DFT results

HISS run on interstitial H in amorphous InGaZnO4 of low density (4.75 g/cm³), 168-atom sample no. 6 (remark: a learned potential made the glass; the activation energy is too high, to judge by measurements) finished: long-range migration barrier from the deepest site (charge +1) = 1.64 eV
DFT-HSE06 run on an O vacancy in amorphous In-Ga-Zn oxide (In:Ga:Zn = 2:1:2), mean over samples (remark: a learned potential made the glass; not checked against measurements) finished: long-range migration barrier from the deepest site (charge +2) = 1.42 eV
DD-PBE0 run on V_O in a-Ga-Zn-O (Ga:Zn = 2:1), 168-atom sample no. 3 (remark: a learned potential made the glass; not checked against measurements) finished: long-range migration barrier from the deepest site (charge +2) = 1.87 eV
HISS run on oxygen vacancy in amorphous In–Ga–Zn–O (In:Ga:Zn = 2:1:3), 162-atom sample no. 1 (remark: a learned potential made the glass; not checked against measurements; corrected for the glass's own relaxation) finished: long-range migration barrier from the deepest site (charge +2) = 1.75 eV
HISS run on amorphous indium gallium zinc oxide (In:Ga:Zn = 1:1:2 in atomic ratio) with interstitial hydrogen, 162-atom sample no. 4 (remark: a learned potential made the glass; the activation energy is too high, to judge by measurements) finished: long-range migration barrier from the deepest site (charge +1) = 1.57 eV
HSE06 (relaxed in HSE06) run on oxygen vacancy in amorphous In–Ga–Zn–O (In:Ga:Zn = 1:3:2), 168-atom sample no. 4 (remark: a learned potential made the glass; not checked against measurements; corrected for the glass's own relaxation) finished: long-range migration barrier from the deepest site (charge +2) = 1.57 eV
HISS run on an O vacancy in amorphous In-Ga oxide (In:Ga = 3:1), 180-atom sample no. 1 (remark: a learned potential made the glass; not checked against measurements) finished: long-range migration barrier from the deepest site (charge +2) = 1.49 eV
DFT-HSE06 run on hydrogen interstitial in a-Ga2O3, mean over samples (remark: a learned potential made the glass; the activation energy is too high, to judge by measurements) finished: long-range migration barrier from the deepest site (charge +1) = 1.37 eV
HISS run on oxygen vacancy in amorphous In–Ga–Zn–O (In:Ga:Zn = 1:3:6), 154-atom sample no. 2 (remark: a learned potential made the glass; not checked against measurements; corrected for the glass's own relaxation) finished: long-range migration barrier from the deepest site (charge +2) = 2.28 eV
DFT-r2SCAN run on an O vacancy in amorphous In-Ga-Zn oxide (In:Ga:Zn = 1:1:4), 156-atom sample no. 6 (remark: a learned potential made the glass; not checked against measurements; corrected for the glass's own relaxation) finished: long-range migration barrier from the deepest site (charge +2) = 1.49 eV
DD-PBE0 run on interstitial H in non-crystalline In-Ga oxide of metal ratio In:Ga = 1:1, 180-atom sample no. 1 (remark: a learned potential made the glass; the activation energy is too high, to judge by measurements) finished: long-range migration barrier from the deepest site (charge +1) = 1.45 eV
DFT-r2SCAN run on oxygen vacancy in amorphous In–Ga–Zn–O (In:Ga:Zn = 3:1:2), 168-atom sample no. 5 (remark: a learned potential made the glass; not checked against measurements) finished: long-range migration barrier from the deepest site (charge +2) = 1.07 eV
HSE06 (relaxed in HSE06) run on interstitial H in non-crystalline In-Zn oxide of metal ratio In:Zn = 1:2, 156-atom sample no. 7 (remark: a learned potential made the glass; the activation energy is too high, to judge by measurements; a lower path may be missing) finished: long-range migration barrier from the deepest site (charge +1) = 1.31 eV
DD-PBE0 run on interstitial H in non-crystalline In-Ga oxide of metal ratio In:Ga = 2:1, 180-atom sample no. 3 (remark: a learned potential made the glass; the activation energy is too high, to judge by measurements) finished: long-range migration barrier from the deepest site (charge +1) = 1.53 eV
DFT-HSE06 run on interstitial H in amorphous In-Ga-Zn oxide (In:Ga:Zn = 3:2:1), 174-atom sample no. 8 (remark: a learned potential made the glass; the activation energy is too high, to judge by measurements) finished: long-range migration barrier from the deepest site (charge +1) = 1.11 eV
DD-PBE0 run on V_O in a-In-Zn-O (In:Zn = 1:3), mean over samples (remark: a learned potential made the glass; not checked against measurements) finished: long-range migration barrier from the deepest site (charge +2) = 1.37 eV
DFT-r2SCAN run on an O vacancy in amorphous In-Ga-Zn oxide (In:Ga:Zn = 3:1:1), 168-atom sample no. 7 (remark: a learned potential made the glass; not checked against measurements; corrected for the glass's own relaxation) finished: long-range migration barrier from the deepest site (charge +2) = 0.83 eV
DFT-r2SCAN run on hydrogen interstitial in a-In2O3, 180-atom sample no. 3 (remark: a learned potential made the glass; the activation energy is too high, to judge by measurements) finished: long-range migration barrier from the deepest site (charge +1) = 1.42 eV
HSE06 (relaxed in HSE06) run on amorphous indium gallium zinc oxide (In:Ga:Zn = 2:1:1 in atomic ratio) with interstitial hydrogen, 171-atom sample no. 5 (remark: a learned potential made the glass; the activation energy is too high, to judge by measurements) finished: long-range migration barrier from the deepest site (charge +1) = 1.66 eV
DFT-r2SCAN run on interstitial H in amorphous In-Ga-Zn oxide (In:Ga:Zn = 5:1:6), 162-atom sample no. 2 (remark: a learned potential made the glass; the activation energy is too high, to judge by measurements) finished: long-range migration barrier from the deepest site (charge +1) = 1.04 eV
HISS run on an O vacancy in amorphous In-Ga-Zn oxide (In:Ga:Zn = 5:1:3), mean over samples (remark: a learned potential made the glass; not checked against measurements) finished: long-range migration barrier from the deepest site (charge +2) = 1.54 eV
DD-PBE0 run on interstitial H in amorphous Ga-Zn oxide (Ga:Zn = 1:5), 150-atom sample no. 4 (remark: a learned potential made the glass; the activation energy is too high, to judge by measurements; the highest saddle's energy is only estimated) finished: long-range migration barrier from the deepest site (charge +1) = 1.03 eV
DFT-HSE06 run on interstitial H in non-crystalline In-Ga oxide of metal ratio In:Ga = 1:5, 180-atom sample no. 4 (remark: a learned potential made the glass; the activation energy is too high, to judge by measurements) finished: long-range migration barrier from the deepest site (charge +1) = 1.46 eV
DFT-r2SCAN run on an O vacancy in amorphous In-Ga oxide (In:Ga = 1:2), 180-atom sample no. 8 (remark: a learned potential made the glass; not checked against measurements; corrected for the glass's own relaxation; a lower path may be missing) finished: long-range migration barrier from the deepest site (charge +2) = 1.92 eV